Relaxed structures from a DFT study of these cases:
- an N vacancy with added H near the interface of SiO2 on the polar faces of GaN
- an N vacancy near the interface of SiO2 on the polar faces of GaN

They can include metastable forms and reference structures, such as a clean host or a free molecule. Learned potentials proposed many of the starting structures, and made any amorphous part.

A periodic cell (Ga79H7N74O73Si33, charge +4), relaxed in r2SCAN:
266
Lattice="11.4786 0 0 -0.4415 11.4701 0 0.483 -0.349 25.1699" pbc="T T T"
N 2.3 8.839 0.425
N 8.457 7.182 0.508
N 4.595 11.101 0.583
N 9.385 4.165 0.713
N 3.215 5.725 0.695
N 0.123 6.471 0.688
N 5.405 8.002 0.662
N 1.888 0.449 0.843
N 1.016 3.453 0.833
N 6.244 4.869 0.753
N 10.709 9.553 0.812
N 7.724 10.346 0.847
N 10.321 1.169 0.896
N 7.194 1.909 0.886
N 4.104 2.711 0.956
Ga 8.01 5.412 1.211
Ga 1.881 7.058 1.218
Ga 10.263 7.725 1.186
Ga 4.066 9.342 1.167
Ga 6.751 0.096 1.343
Ga 3.719 0.867 1.301
Ga 11.138 4.731 1.304
Ga 4.984 6.198 1.317
Ga 7.189 8.543 1.264
Ga 1.03 10.08 1.281
Ga 8.978 2.399 1.388
Ga 2.764 3.989 1.403
Ga 0.567 1.69 1.471
Ga 5.873 3.161 1.486
Ga 9.458 10.876 1.466
N 1.897 7.039 3.237
N 10.271 7.774 3.213
N 4.084 9.312 3.203
N 6.749 0.109 3.34
N 3.679 0.876 3.322
N 11.168 4.714 3.297
N 8.06 5.472 3.294
N 4.965 6.246 3.284
N 7.175 8.53 3.26
N 1.022 10.061 3.271
N 0.584 1.665 3.415
N 8.95 2.4 3.377
N 5.862 3.162 3.427
N 2.771 3.965 3.359
N 9.417 10.827 3.417
Ga 9.418 4.186 3.849
Ga 8.526 7.283 3.8
Ga 1.917 0.364 3.929
Ga 6.264 4.971 3.871
Ga 3.199 5.76 3.912
Ga 0.128 6.516 3.852
Ga 5.387 8.038 3.852
Ga 2.346 8.809 3.895
Ga 10.753 9.536 3.909
Ga 7.632 10.311 3.921
Ga 4.541 11.066 3.925
Ga 10.298 1.147 3.991
Ga 7.187 1.88 3.977
Ga 4.073 2.656 3.968
Ga 1.012 3.457 3.959
N 8.536 7.272 5.847
N 1.903 0.371 5.913
N 1.003 3.45 5.917
N 9.41 4.195 5.889
N 6.284 4.982 5.911
N 3.221 5.748 5.891
N 0.125 6.517 5.87
N 5.395 8.016 5.86
N 2.35 8.821 5.889
N 10.751 9.552 5.899
N 7.632 10.287 5.937
N 4.557 11.073 5.931
N 10.291 1.142 5.977
N 7.175 1.9 5.954
N 4.08 2.679 5.954
Ga 8.073 5.475 6.044
Ga 7.162 8.482 6.39
Ga 6.758 0.108 6.542
Ga 3.658 0.873 6.533
Ga 0.61 1.66 6.529
Ga 8.942 2.415 6.499
Ga 5.851 3.192 6.519
Ga 2.753 3.978 6.527
Ga 11.177 4.73 6.479
Ga 4.963 6.256 6.535
Ga 1.906 7.037 6.475
Ga 10.292 7.793 6.487
Ga 4.107 9.3 6.548
Ga 1.024 10.077 6.549
Ga 9.413 10.8 6.51
N 1.902 7.061 8.425
N 7.081 8.381 8.435
H 6.918 9.391 8.422
N 3.663 0.872 8.509
N 0.647 1.682 8.516
N 8.913 2.436 8.459
N 5.836 3.236 8.502
N 2.727 4.003 8.495
N 11.158 4.732 8.45
N 4.957 6.237 8.539
N 10.251 7.828 8.478
N 9.472 10.817 8.507
N 6.779 0.154 8.554
N 4.144 9.3 8.553
N 1.034 10.1 8.557
Ga 10.361 1.177 9.021
Ga 0.148 6.541 9.018
Ga 4.006 2.672 9.08
Ga 7.136 2 9.176
Ga 1.027 3.451 9.207
Ga 9.639 3.975 9.224
Ga 3.12 5.776 9.185
Ga 2.343 8.803 9.155
Ga 4.546 11.11 9.171
Ga 1.93 0.395 9.251
Ga 5.346 7.962 9.28
Ga 10.815 9.587 9.261
Ga 8.616 7.753 9.366
Ga 7.826 10.815 9.402
Ga 5.821 4.854 9.453
N 10.22 1.192 10.9
N 0.21 6.544 10.873
N 3.991 2.772 10.965
N 9.343 4.231 11.05
N 7.109 1.977 11.118
N 3.216 5.778 11.107
N 2.37 8.809 11.104
N 4.527 11.163 11.149
N 0.88 3.447 11.226
N 8.493 7.324 11.186
N 7.754 10.412 11.221
N 1.921 0.427 11.298
N 6.169 4.955 11.317
N 5.462 8.061 11.265
N 10.787 9.498 11.293
Ga 4.103 9.366 11.57
Ga 8.905 2.411 11.713
Ga 11.124 4.882 11.659
Ga 6.752 0.202 11.81
Ga 3.73 1.063 11.803
Ga 0.428 1.586 11.764
Ga 2.714 4.011 11.826
Ga 7.99 5.474 11.75
Ga 1.887 7.021 11.813
Ga 10.38 7.605 11.776
Ga 9.577 10.932 11.811
Ga 5.694 3.095 11.858
Ga 7.209 8.645 11.977
Ga 1.113 10.055 11.96
Ga 4.86 6.299 12.056
O 10.584 6.087 13.056
O 10.989 0.405 13.217
O 4.859 2.024 13.243
H 2.746 3.957 13.345
H 1.642 6.92 13.313
O 8.912 1.99 13.453
O 8.16 5.33 13.514
O 6.178 11.276 13.512
O 7.402 8.931 13.738
O 1.481 9.806 13.684
O 4.826 6.378 13.842
Si 9.823 0.965 14.314
Si 9.558 5.602 14.271
Si 7.077 10.353 14.488
O 8.528 11.113 14.715
O 3.166 8.093 14.846
Si 4.938 2.44 14.875
O 6.047 3.645 14.856
O 10.119 4.249 14.906
Si 2.403 9.518 14.978
O 3.578 10.651 14.961
Si 3.923 6.698 15.169
O 3.478 2.936 15.331
O 2.814 5.506 15.323
O 9.599 6.858 15.267
O 10.571 1.723 15.503
O 0.959 3.562 15.666
O 5.43 1.213 15.774
O 6.114 10.261 15.782
Si 10.88 3.262 15.957
Si 2.474 4.053 15.964
O 7.373 5.858 15.99
Si 4.73 11.094 16.032
Si 6.761 4.34 16.165
O 1.556 9.573 16.324
Si 8.501 6.972 16.456
O 4.77 6.841 16.563
O 7.884 3.316 16.697
O 8.19 8.553 16.654
O 10.517 9.867 16.849
O 5.586 4.483 17.268
O 10.322 3.433 17.469
O 2.606 4.127 17.538
Si 0.501 9.593 17.534
Si 9.045 9.663 17.507
O 4.189 10.818 17.514
O 8.146 10.997 17.671
Si 5.251 5.965 17.877
O 9.104 6.477 17.865
Si 8.795 3.232 18.056
O 0.533 8.157 18.297
O 0.905 10.792 18.558
O 6.596 6.457 18.671
O 8.581 1.837 18.812
O 4.048 5.837 18.931
Si 4.883 -0.169 19.049
Si 8.023 0.331 18.984
Si 2.737 4.875 18.954
O 9.397 9.206 19.024
O 6.431 0.275 19.107
O 8.315 4.38 19.096
Si 8.122 5.99 19.071
O 1.446 5.803 19.234
O 4.005 1.166 19.325
Si 0.991 7.309 19.605
O 2.918 3.666 19.982
O 4.052 10.042 20.017
Si 1.197 -0.129 20.086
O 1.634 1.416 20.292
Si 3.117 2.106 20.313
O 2.265 8.061 20.254
O 8.155 11.098 20.334
Si 9.432 10.116 20.379
O 8.589 6.638 20.462
O 10.706 11.094 20.532
O 11.228 7.165 20.658
Si 2.882 9.388 20.939
O 1.711 10.495 21.078
Si 9.765 7.381 21.293
O 9.443 8.959 21.499
O 3.924 2.201 21.714
O 5.378 0.051 22.283
O 3.259 8.949 22.474
Si 4.835 1.465 22.797
O 9.678 6.739 22.817
O 5.748 8.939 23.375
O 4.93 4.455 23.496
O 2.326 5.008 23.54
O 1.123 7.627 23.492
O 6.046 2.216 23.599
O 9.75 2.192 23.649
O 11.077 4.545 23.552
O 6.971 6.528 23.639
O 1.132 1.189 23.735
O 8.376 4.42 23.665
Si 2.282 8.69 23.749
Ga 5.613 10.681 23.709
O 7.797 -0.265 23.811
O 4.269 6.896 23.781
O 9.926 10.616 23.833
Ga 6.61 3.983 23.928
Ga 0.765 5.878 23.864
Si 8.529 7.009 23.914
O 8.31 8.599 23.865
O 1.601 10.171 23.888
O 3.728 0.963 23.957
Si 9.797 3.738 24.038
Si 5.734 7.537 24.043
Ga 10.867 0.864 24.06
Si 3.775 5.364 24.052
Si 2.314 0.252 24.238
Si 8.452 10.143 24.228
H 7.642 1.528 25.027
H 1.513 3.041 24.978
H 11.138 9.343 24.965
H 4.677 2.39 25.108

A periodic cell (Ga79H7N74O73Si33, charge +2), relaxed in r2SCAN:
266
Lattice="11.4786 0 0 -0.4415 11.4701 0 0.483 -0.349 25.1699" pbc="T T T"
N 2.311 8.854 0.434
N 8.466 7.205 0.51
N 4.599 11.121 0.6
N 9.391 4.186 0.705
N 6.253 4.886 0.749
N 3.229 5.74 0.716
N 0.129 6.486 0.708
N 5.416 8.016 0.685
N 1.896 0.468 0.848
N 1.02 3.474 0.848
N 10.719 9.571 0.818
N 10.323 1.195 0.903
N 7.201 1.935 0.9
N 7.729 10.363 0.851
N 4.118 2.729 0.971
Ga 8.019 5.433 1.238
Ga 1.89 7.071 1.246
Ga 10.267 7.743 1.22
Ga 4.077 9.356 1.197
Ga 3.725 0.888 1.334
Ga 11.134 4.747 1.341
Ga 7.203 8.557 1.3
Ga 1.039 10.097 1.3
Ga 6.76 0.121 1.365
Ga 8.985 2.432 1.42
Ga 2.771 4.004 1.427
Ga 5.002 6.208 1.356
Ga 0.572 1.709 1.488
Ga 5.885 3.193 1.521
Ga 9.467 10.897 1.476
N 1.909 7.051 3.248
N 10.27 7.785 3.229
N 4.095 9.325 3.217
N 6.753 0.131 3.342
N 3.685 0.897 3.334
N 11.158 4.729 3.316
N 8.066 5.494 3.257
N 4.992 6.258 3.315
N 7.194 8.544 3.278
N 1.03 10.077 3.277
N 0.591 1.683 3.42
N 8.956 2.438 3.391
N 5.873 3.199 3.45
N 2.775 3.983 3.372
N 9.43 10.853 3.412
Ga 9.391 4.236 3.921
Ga 3.22 5.775 3.938
Ga 0.134 6.528 3.879
Ga 8.529 7.267 3.858
Ga 5.408 8.055 3.887
Ga 2.353 8.822 3.915
Ga 10.754 9.55 3.927
Ga 7.645 10.336 3.93
Ga 4.547 11.085 3.948
Ga 1.919 0.381 3.953
Ga 10.299 1.175 4.01
Ga 7.194 1.904 3.998
Ga 4.085 2.681 3.995
Ga 1.01 3.477 3.983
Ga 6.317 5.002 3.954
N 1.9 0.383 5.921
N 1.006 3.463 5.926
N 9.389 4.238 5.914
N 3.243 5.763 5.904
N 0.139 6.523 5.871
N 8.545 7.271 5.864
N 5.433 8.046 5.889
N 2.355 8.83 5.894
N 10.754 9.562 5.896
N 7.645 10.331 5.912
N 4.552 11.086 5.931
N 10.29 1.168 5.972
N 7.175 1.918 5.951
N 4.085 2.695 5.963
N 6.321 5.009 5.955
Ga 8.086 5.513 6.446
Ga 7.225 8.53 6.394
Ga 8.94 2.442 6.523
Ga 11.171 4.736 6.51
Ga 1.916 7.041 6.494
Ga 10.304 7.8 6.516
Ga 9.425 10.824 6.532
Ga 6.756 0.131 6.561
Ga 3.654 0.889 6.553
Ga 0.603 1.674 6.558
Ga 5.86 3.211 6.552
Ga 2.755 3.993 6.551
Ga 4.986 6.278 6.569
Ga 4.107 9.309 6.563
Ga 1.021 10.085 6.571
H 6.326 9.228 8.109
N 1.917 7.051 8.431
N 6.765 0.131 8.537
N 3.639 0.887 8.515
N 0.606 1.673 8.523
N 8.899 2.479 8.462
N 5.842 3.235 8.515
N 2.706 4.004 8.504
N 11.132 4.724 8.463
N 10.206 7.792 8.477
N 7.084 8.648 8.501
N 9.443 10.826 8.491
N 4.976 6.253 8.556
N 4.136 9.294 8.562
N 0.999 10.082 8.559
Ga 10.28 1.186 9.021
Ga 0.146 6.534 8.994
Ga 4.018 2.705 9.083
Ga 9.415 4.191 9.138
Ga 1.895 0.389 9.242
Ga 7.151 1.945 9.153
Ga 0.971 3.451 9.203
Ga 3.155 5.76 9.198
Ga 8.519 7.079 9.153
Ga 2.321 8.801 9.158
Ga 10.728 9.54 9.223
Ga 7.729 10.42 9.232
Ga 4.535 11.124 9.156
Ga 5.348 7.955 9.342
Ga 6.08 4.927 9.36
N 10.213 1.19 10.893
N 0.201 6.532 10.854
N 3.969 2.758 10.964
N 9.321 4.222 11.048
N 7.103 1.955 11.095
N 3.202 5.767 11.118
N 8.46 7.259 11.112
N 2.356 8.799 11.105
N 7.734 10.373 11.146
N 4.516 11.153 11.132
N 0.871 3.437 11.222
N 1.906 0.409 11.292
N 6.176 4.944 11.298
N 5.445 8.049 11.292
N 10.763 9.485 11.258
Ga 11.089 4.861 11.612
Ga 4.089 9.362 11.565
Ga 6.779 0.162 11.735
Ga 0.411 1.574 11.738
Ga 8.9 2.412 11.674
Ga 10.317 7.597 11.667
Ga 9.532 10.918 11.719
Ga 3.72 1.046 11.774
Ga 5.692 3.086 11.791
Ga 2.694 3.996 11.819
Ga 7.986 5.454 11.785
Ga 1.863 7.006 11.804
Ga 7.252 8.62 11.899
Ga 1.074 10.037 11.938
Ga 4.864 6.264 12.034
O 10.564 6.077 13.023
O 10.962 0.359 13.187
O 4.866 2.026 13.226
H 2.725 3.934 13.34
H 1.632 6.916 13.307
O 8.913 1.988 13.428
O 6.179 11.256 13.454
O 8.153 5.304 13.559
O 7.421 8.913 13.683
O 1.476 9.785 13.668
O 4.807 6.354 13.834
Si 9.81 0.941 14.268
Si 9.576 5.588 14.25
Si 7.075 10.329 14.422
O 8.503 11.109 14.716
Si 4.954 2.422 14.843
O 6.051 3.637 14.863
O 10.151 4.246 14.908
O 3.155 8.074 14.877
Si 2.391 9.501 14.959
O 3.565 10.635 14.955
Si 3.917 6.673 15.158
O 3.501 2.909 15.342
O 2.807 5.482 15.332
O 9.614 6.829 15.275
O 10.562 1.694 15.472
O 5.446 1.19 15.746
O 0.975 3.504 15.671
O 6.109 10.223 15.726
Si 10.886 3.224 15.931
Si 2.483 4.02 15.953
O 7.361 5.854 16.017
Si 4.744 11.071 15.993
Si 6.765 4.328 16.16
O 1.544 9.572 16.312
Si 8.509 6.954 16.446
O 4.766 6.807 16.561
O 8.191 8.535 16.647
O 7.896 3.309 16.691
O 10.507 9.875 16.851
O 5.602 4.456 17.284
O 10.337 3.392 17.455
O 2.61 4.104 17.533
Si 0.495 9.593 17.52
Si 9.029 9.656 17.492
O 4.225 10.803 17.493
O 8.117 10.981 17.669
Si 5.257 5.94 17.872
O 9.107 6.475 17.867
Si 8.81 3.217 18.041
O 0.525 8.162 18.297
O 0.91 10.792 18.546
O 6.596 6.435 18.686
O 8.581 1.826 18.807
Si 2.735 4.862 18.94
O 4.053 5.815 18.93
Si 4.879 -0.174 19.027
Si 8.014 0.325 18.981
O 9.381 9.2 19.012
O 6.423 0.283 19.128
O 8.34 4.367 19.088
Si 8.128 5.976 19.066
O 1.447 5.799 19.214
O 3.99 1.159 19.289
Si 0.991 7.304 19.595
O 2.899 3.657 19.979
O 4.038 10.047 20.006
Si 1.196 -0.14 20.076
O 2.271 8.049 20.24
O 1.641 1.401 20.297
Si 3.121 2.097 20.299
O 8.15 11.091 20.329
Si 9.428 10.109 20.364
O 8.597 6.624 20.46
O 10.699 11.093 20.507
O 11.232 7.155 20.653
Si 2.879 9.378 20.934
O 1.694 10.47 21.068
Si 9.768 7.374 21.293
O 9.454 8.955 21.484
O 3.955 2.193 21.682
O 5.366 0.043 22.315
O 3.261 8.934 22.464
Si 4.843 1.475 22.8
O 9.675 6.753 22.819
O 5.742 8.957 23.406
O 4.932 4.465 23.505
O 11.078 4.578 23.545
O 1.131 7.645 23.506
O 6.058 2.23 23.583
O 9.773 2.219 23.629
O 8.377 4.424 23.649
O 2.336 5.029 23.562
O 1.135 1.195 23.735
O 6.98 6.553 23.652
O 7.799 -0.246 23.815
O 4.281 6.907 23.8
O 8.322 8.627 23.85
Si 2.299 8.7 23.762
O 9.927 10.643 23.834
Ga 5.613 10.699 23.753
Ga 6.615 3.997 23.949
Ga 0.773 5.895 23.9
Si 8.537 7.039 23.928
O 1.643 10.194 23.881
O 3.722 1.017 23.958
Si 9.803 3.761 24.04
Ga 10.868 0.888 24.083
Si 3.786 5.377 24.079
Si 5.743 7.553 24.074
Si 2.324 0.276 24.25
Si 8.456 10.165 24.239
H 7.649 1.559 25.043
H 1.516 3.071 24.993
H 11.149 9.349 24.971
H 4.691 2.404 25.125

A periodic cell (Ga79H7N74O73Si33, charge +2), relaxed in r2SCAN:
266
Lattice="11.4786 0 0 -0.4415 11.4701 0 0.483 -0.349 25.1699" pbc="T T T"
N 2.306 8.851 0.436
N 8.46 7.201 0.512
N 4.596 11.116 0.606
N 9.382 4.182 0.714
N 3.224 5.737 0.719
N 0.122 6.485 0.711
N 5.41 8.012 0.687
N 6.248 4.883 0.758
N 10.71 9.566 0.829
N 1.889 0.465 0.854
N 10.316 1.188 0.915
N 7.196 1.929 0.908
N 1.014 3.467 0.851
N 7.723 10.357 0.857
N 4.113 2.726 0.974
Ga 8.013 5.434 1.25
Ga 1.884 7.068 1.249
Ga 10.256 7.736 1.23
Ga 4.074 9.351 1.204
Ga 3.721 0.884 1.334
Ga 11.13 4.743 1.339
Ga 7.196 8.55 1.306
Ga 1.033 10.091 1.301
Ga 6.757 0.115 1.377
Ga 8.978 2.427 1.427
Ga 2.765 4 1.427
Ga 4.996 6.207 1.362
Ga 0.565 1.703 1.497
Ga 5.88 3.188 1.527
Ga 9.456 10.891 1.493
N 1.902 7.047 3.249
N 10.256 7.776 3.237
N 4.094 9.319 3.222
N 3.68 0.892 3.333
N 11.154 4.724 3.313
N 8.059 5.497 3.269
N 4.985 6.256 3.32
N 7.185 8.538 3.277
N 1.026 10.069 3.275
N 6.752 0.126 3.355
N 0.581 1.676 3.433
N 8.95 2.431 3.4
N 2.767 3.978 3.372
N 9.418 10.844 3.432
N 5.867 3.191 3.457
Ga 1.917 0.371 3.946
Ga 9.388 4.234 3.914
Ga 3.213 5.77 3.939
Ga 0.126 6.524 3.88
Ga 8.511 7.275 3.892
Ga 5.409 8.052 3.91
Ga 2.351 8.816 3.917
Ga 10.752 9.537 3.924
Ga 4.543 11.079 3.948
Ga 10.288 1.168 4.019
Ga 7.189 1.899 4.013
Ga 4.076 2.677 3.994
Ga 1.002 3.476 3.983
Ga 6.308 4.998 3.955
Ga 7.63 10.315 3.955
N 1.901 0.37 5.915
N 0.994 3.46 5.929
N 9.388 4.231 5.899
N 3.234 5.755 5.902
N 0.133 6.518 5.869
N 8.513 7.289 5.896
N 5.423 8.041 5.901
N 2.354 8.825 5.893
N 10.757 9.546 5.891
N 7.628 10.312 5.93
N 4.55 11.086 5.928
N 10.282 1.156 6.008
N 7.179 1.922 5.975
N 4.072 2.693 5.961
N 6.312 5.003 5.955
Ga 8.082 5.512 6.408
Ga 3.656 0.885 6.543
Ga 0.614 1.666 6.528
Ga 8.948 2.449 6.525
Ga 11.161 4.737 6.517
Ga 1.912 7.038 6.49
Ga 10.289 7.786 6.517
Ga 9.411 10.787 6.5
Ga 6.754 0.123 6.563
Ga 5.843 3.212 6.552
Ga 2.743 3.992 6.556
Ga 4.977 6.274 6.57
Ga 7.174 8.541 6.562
Ga 4.112 9.309 6.566
Ga 1.022 10.073 6.565
N 1.926 7.045 8.427
N 6.773 0.132 8.534
N 3.66 0.887 8.506
N 0.661 1.651 8.501
N 8.728 2.706 8.465
N 5.778 3.24 8.513
N 2.66 4.007 8.51
N 11.075 4.721 8.464
N 10.257 7.76 8.477
N 7.193 8.506 8.539
N 9.428 10.699 8.466
N 4.98 6.266 8.553
N 4.131 9.304 8.551
N 1.009 10.077 8.561
Ga 10.551 0.848 9.05
Ga 0.168 6.506 8.995
Ga 3.972 2.711 9.086
Ga 9.203 4.564 9.064
Ga 4.548 11.112 9.14
Ga 7.057 1.949 9.163
H 9.423 2.419 9.153
Ga 0.908 3.462 9.202
Ga 3.163 5.766 9.196
Ga 8.518 7.262 9.207
Ga 5.446 8.023 9.236
Ga 2.341 8.786 9.154
Ga 10.771 9.457 9.233
Ga 7.658 10.312 9.18
Ga 1.965 0.361 9.252
Ga 6.035 4.922 9.371
N 10.196 1.185 10.831
N 0.203 6.52 10.857
N 3.952 2.756 10.969
N 9.292 4.25 10.999
N 7.082 1.958 11.091
N 3.196 5.759 11.118
N 2.355 8.793 11.102
N 7.72 10.362 11.117
N 4.512 11.148 11.121
N 0.844 3.424 11.214
N 8.48 7.265 11.172
N 5.46 8.049 11.246
N 1.905 0.404 11.286
N 6.168 4.946 11.302
N 10.768 9.477 11.263
Ga 4.102 9.342 11.523
Ga 8.879 2.452 11.62
Ga 11.056 4.848 11.586
Ga 6.777 0.153 11.714
Ga 0.405 1.571 11.736
Ga 10.33 7.578 11.702
Ga 9.504 10.895 11.699
Ga 3.725 1.041 11.779
Ga 5.674 3.095 11.801
Ga 2.673 3.993 11.816
Ga 7.979 5.462 11.801
Ga 1.861 6.998 11.806
Ga 7.242 8.617 11.905
Ga 1.082 10.03 11.94
Ga 4.862 6.286 12.009
O 10.576 6.051 13.031
O 10.962 0.382 13.133
O 4.856 2.035 13.23
H 2.672 3.921 13.337
H 1.629 6.936 13.31
O 6.633 -0.164 13.447
O 8.958 2.034 13.372
O 8.155 5.287 13.571
O 7.41 8.944 13.685
O 1.472 9.807 13.676
O 4.807 6.372 13.815
Si 9.821 0.974 14.229
Si 9.577 5.585 14.256
Si 7.076 10.366 14.41
O 8.514 11.144 14.675
Si 4.951 2.435 14.846
O 6.053 3.645 14.86
O 10.145 4.258 14.941
O 3.159 8.087 14.869
Si 2.396 9.513 14.958
O 3.571 10.648 14.955
Si 3.923 6.686 15.144
O 3.5 2.926 15.343
O 2.812 5.497 15.323
O 9.61 6.846 15.261
O 10.581 1.705 15.438
O 0.979 3.518 15.678
O 6.124 10.261 15.723
O 5.44 1.208 15.757
Si 10.894 3.227 15.937
Si 2.486 4.039 15.952
O 7.366 5.863 16.016
Si 4.747 11.087 15.996
Si 6.771 4.336 16.157
O 1.554 9.578 16.316
Si 8.514 6.966 16.441
O 4.774 6.817 16.548
O 8.196 8.546 16.649
O 7.9 3.316 16.688
O 10.517 9.875 16.851
O 5.606 4.466 17.28
O 10.342 3.367 17.462
O 2.616 4.125 17.532
Si 0.504 9.595 17.523
Si 9.04 9.662 17.495
O 4.227 10.805 17.494
O 8.134 10.991 17.669
Si 5.264 5.953 17.862
O 9.117 6.482 17.859
Si 8.81 3.218 18.041
O 0.534 8.162 18.298
O 0.915 10.793 18.55
O 6.604 6.447 18.675
O 8.569 1.833 18.813
Si 2.748 4.874 18.942
O 4.061 5.832 18.925
Si 4.884 -0.176 19.029
Si 8.019 0.326 18.983
O 9.391 9.206 19.015
O 6.429 0.272 19.126
O 8.346 4.376 19.082
Si 8.135 5.986 19.058
O 1.457 5.804 19.227
O 4 1.16 19.294
Si 0.994 7.308 19.601
O 2.922 3.663 19.973
O 4.043 10.045 20.009
Si 1.203 -0.132 20.078
O 1.646 1.411 20.288
Si 3.129 2.102 20.298
O 2.268 8.059 20.25
O 8.159 11.095 20.331
Si 9.436 10.113 20.369
O 8.599 6.632 20.454
O 10.707 11.098 20.512
O 11.232 7.157 20.654
Si 2.882 9.386 20.942
O 1.705 10.486 21.074
Si 9.768 7.376 21.294
O 9.459 8.958 21.488
O 3.952 2.192 21.687
O 5.363 0.04 22.321
O 3.259 8.94 22.472
Si 4.838 1.472 22.806
O 9.669 6.75 22.818
O 5.741 8.954 23.408
O 4.928 4.463 23.51
O 1.129 7.641 23.505
O 6.051 2.227 23.592
O 9.767 2.214 23.641
O 11.07 4.574 23.555
O 2.33 5.026 23.566
O 1.127 1.192 23.741
O 8.371 4.42 23.655
O 6.975 6.55 23.654
O 7.796 -0.249 23.82
O 4.276 6.905 23.8
Si 2.295 8.698 23.767
O 9.923 10.638 23.841
Ga 5.61 10.695 23.759
Ga 0.767 5.893 23.904
Si 8.532 7.035 23.931
O 8.319 8.623 23.852
O 1.632 10.19 23.888
O 3.714 1.011 23.961
Si 9.796 3.757 24.05
Ga 6.61 3.994 23.957
Ga 10.862 0.883 24.093
Si 3.78 5.375 24.082
Si 5.738 7.55 24.077
Si 8.452 10.161 24.246
Si 2.316 0.272 24.255
H 1.509 3.058 24.997
H 11.133 9.347 24.982
H 7.645 1.551 25.051
H 4.687 2.404 25.127
